[optB88-vdW] SiGe (Cm, No. 8): volume = 23 Å³/atom